Computed values

crystal  space group  case  method  result
A15 V3Au  Pm-3n  Au and V on each other's sites, charge: 0  r²SCAN  close anti-site pair energy 0.50 eV
CdGaAsS  R3m  neutral As vacancy, As-rich  r²SCAN  defect formation energy 3.6 eV
AlMn2C (0001) surface  P63/mmc, hexagonal  Al termination above Mn  r²SCAN  workfunction 4.2 eV
BiPtTeO6  P-31c  (10-13) surface, ending in O over TeO2 and, on the other side, ending in O over PtO2  r²SCAN  γ_avg 0.45 J m⁻²; mean surface stress (fxx + fyy)/2 (tension positive) 1.4 N/m
rutile NbO2 (100) surface  P42/mnm, tetragonal  O termination above Nb  r²SCAN  shift of the outer O atoms toward the vacuum, relative to the slab midplane 0.07 angstrom
Co3YP2 (001) surface  Pmmn, orthorhombic  Y termination above 2 Co  r²SCAN  specific surface energy 1.8 J m⁻²
BeP2O6 (100) surface  C2221, orthorhombic  a half layer of O termination above a half layer of P, 2 O, a half layer of O and Be2P, from the bulk band edges  HSE  electron affinity 1.9 eV
beta-Cu4BaS3 (150) surface  -  a half layer of Cu termination above BaS3  r²SCAN  computed electronic band gap of the surface 0.19 eV
Al2CaSe2S2 (011) surface  Cccm, orthorhombic  SeS termination above Al, from the bulk band edges  r²SCAN  ionization energy 6.8 eV
PdIn  Pm-3m  (100) surface, ending in half a plane of Pd over In  r²SCAN  scalar surface stress ½ Tr f (positive if tensile) 0.3 N/m
Ga5Bi3O12  Ia-3d, cubic  N(O)  r2SCAN with HSE06 band edges  trap level Et − Ev (0/-) 1.07 eV; trap depth Ec − Et (0/-) 3.34 eV
InCrS3  P21/m  -  r2SCAN+rVV10  exfoliation energy per unit area 20.4 meV/Å^2; E_exf 48 meV/atom; depth of the monolayer valence band maximum below the vacuum level 6.70 eV; electron affinity of an isolated layer 5.18 eV